Q: What does LAK on r2SCAN geometries give for a Zn atom (bonded to 3 O; to 4 O without the defect; 2.60 Å from the defect) at interstitial H (charge -1; as a hydroxyl; nearest metals Ga at 2.3 Å, Zn at 2.6 Å, Ga at 2.7 Å, Ga at 3.0 Å and In at 3.6 Å) in amorphous InGaZnO4 of low density (5.24 g/cm³) (remark: such values missed their lab check; a learned potential made the glass; metals trap two of the electrons, and in HSE06 such forms are almost never as stable as charge +1)?
A: The ⁶⁷Zn quadrupolar coupling constant C_Q is 25.5 MHz.